First-principles data

With r²SCAN on r²SCAN+rVV10 geometries, we obtain for a Si atom (in a molecule with no bond to the surface; bonded to 2 H and 2 N) of intact adsorbed SiH2(NEt2)2 on CH3-terminated amorphous SiO2 (4.1 Si-CH3 nm⁻²) (0.69 nm⁻² coverage) (remark: one small patch, and a learned potential made the glass) a ground-state Bader charge of Si of 2.87 e, a Bader charge on core-ionised Si, counting the hole's positive charge of 2.43 e and a Bader electrons gained by the adsorbate upon core-hole creation (overestimates the charge transfer) of 0.05. With r²SCAN on r²SCAN+rVV10 geometries, we obtain for a surface Si atom (bonded to 3 Si, and to N of the adsorbate; 0.5 Å below the adsorbate-free surface's top heavy atom) beside intact adsorbed NH3 on bare Si(100) slab with p(2×2) dimer buckling (0.85 nm⁻² coverage) a ground-state Bader charge of Si of 0.14 e and a Bader charge on core-ionised Si, counting the hole's positive charge of -0.60 e. Calculations on a F dopant on a C site in 4H-SiC (P63mc) (4H polytype, -1 charge state, C site with 4 Si neighbors at 1.88–1.90 Å) with DFT (r2SCAN) yield a mean Bader charge per atom for 2 Si atoms lying 4.7 Å from the defect center of 2.69 e, a mean Bader charge per atom for 2 C atoms lying 5.1 Å from the defect center of -2.75 e and a q_Bader(C) for one atom 5.5 Å from the defect center of -2.75 e. With r²SCAN on r²SCAN+rVV10 geometries, we obtain for a Si atom (bonded to 3 Cl and Si, and to N of the surface) of intact adsorbed Si2Cl6 on (0001)-oriented β-Si3N4 with surface concentrations of 6.0 × 10¹⁴ NH2/cm² and 6.0 × 10¹⁴ NH/cm² (0.67 nm⁻² coverage) a ground-state Bader charge of Si of 2.36 e, a Bader charge on core-ionised Si, counting the hole's positive charge of 1.43 e and a Bader electrons gained by the adsorbate upon core-hole creation (overestimates the charge transfer) of 0.31.